## orthorhombic Os₅Sc₂B₄ (Pbam, orthorhombic), r2SCAN-relaxed structure, c < a < b
r²SCAN with spin–orbit coupling + Boltzmann transport with a constant mean free path results
remark: not checked against measurements
orbital MR (B ⊥ I, Bλ = 100 T nm, three-axis average): 2.2 %
orbital MR (B ⊥ I, Bλ = 1000 T nm, three-axis average): 54 %
orbital magnetoresistance with field parallel to current (average of three axes, B times mean free path = 100 T nm): 0.28 %
orbital magnetoresistance with field parallel to current (average of three axes, B times mean free path = 1000 T nm): 4.9 %

## amorphous SiO₂ with 4.1 OH/nm², reaction O-[C4H12NSi]* + HfCp2Cl2 → O-Hf(C5H5)2Cl* + [C4H12NSi]Cl (HfCp2Cl2 = dichlorobis(cyclopentadienyl)hafnium) at a full inhibitor layer of bis(dimethylamino)dimethylsilane (bound by SiMe2(NMe2)2 + H* → SiC4H12N* + C2H7N; 2.1 per nm²), less one molecule per cell,, 1.45 nm² slab cell, gas phase at 10 Pa
transition-state theory on ωB97M-V//r²SCAN+rVV10 results
remark: not checked against measurements; a spectator ligand has slipped on or left its metal; one patch of a glass that a learned potential made; the reference layer relaxed to a lower form; the slab has a lower form; with estimated vibrations
log10 of the site-normalized net reaction rate in s⁻¹ at 150 °C, with competing channels neglected: -27.1
log10 of the site-normalized net reaction rate in s⁻¹ at 250 °C, with competing channels neglected: -22.4
log10 of the site-normalized net reaction rate in s⁻¹ at 350 °C, with competing channels neglected: -19.1

## freestanding (001)-oriented ZrO₂ thin film 4 cation layers thick, cut from the ferroelectric orthorhombic Pca2_1 phase, polar along c, 1×2 lateral cell, O²⁻ excess on the positive face and equal deficit on the negative face, each 1 per 53 Å²
PBEsol on r²SCAN+rVV10 geometries results
remark: not checked against measurements
bulk energy difference ΔE, parent phase minus monoclinic (P21/c) phase: 52.3 meV per cation

## amorphous gallium zinc oxide with an atomic Ga:Zn ratio of 1:2, O atom (bonded to 4 Zn; 3.14 Å from the defect) at interstitial H (charge +1; as a hydroxyl; nearest metals Ga at 2.4 Å, Zn at 2.5 Å, Zn at 2.5 Å, Zn at 2.6 Å and Zn at 2.8 Å)
r2SCAN results
remark: such values missed their lab check; a learned potential made the glass; includes a lasting rearrangement of the glass
nuclear quadrupole coupling constant C_Q of ¹⁷O: -1.90 MHz
EFG asymmetry parameter η: 0.70

## MoCl₂* → MoCl* + Cl* on Mo(110) precovered with 7.1 N/nm², lateral cell area: 1.12 nm²
RPBE//rev-vdW-DF2 results
remark: the layer rearranges into a higher form than its reference, and a lower one may exist; the saddle has no imaginary mode on a rigid slab
activation energy (E_a) relative to the adsorbed reactant state: 0.01 eV
reverse barrier height, E_b,rev, from products at infinite separation on the surface: 0.37 eV

## gas-phase ion-pair formation e⁻ + MgH(OEt) → MgH⁺ + OEt⁻ + e⁻
ωB97M-V//ωB97X-D3(BJ) results
remark: not checked against measurements
thermochemical onset at 0 K: 9.44 eV

## clean (0001) surface of cobalt, reaction [C4H9S]* + Hf(NMe2)4 → NMe2* + [C4H9S]Hf(NMe2)3 (Hf(NMe2)4 = tetrakis(dimethylamido)hafnium) at a full inhibitor layer of butanethiol (bound by BuSH → C4H9S* + ½ H2; 6.1 per nm²), 1.47 nm² slab cell, gas phase at 10 Pa
transition-state theory on rev-vdW-DF2//r²SCAN+rVV10 results
remark: not checked against measurements; a surface atom is drawn up, over an unknown barrier; an inhibitor lifts off the surface, over an unknown barrier; from a constrained structure, not a true saddle; the final products' energy is unknown; with estimated vibrations
log10 of the site-normalized net reaction rate in s⁻¹ at 150 °C, with competing channels neglected: -58.1
log10 of the site-normalized net reaction rate in s⁻¹ at 250 °C, with competing channels neglected: -48.1
log10 of the site-normalized net reaction rate in s⁻¹ at 350 °C, with competing channels neglected: -41.2

## gaseous RuOCl, name: chlorooxoruthenium
B2GP-PLYP-D3(BJ)//ωB97X-D3(BJ) results
remark: not checked against measurements; spin-contaminated
E(neutral) − E(anion) at the anion's equilibrium geometry: 3.59 eV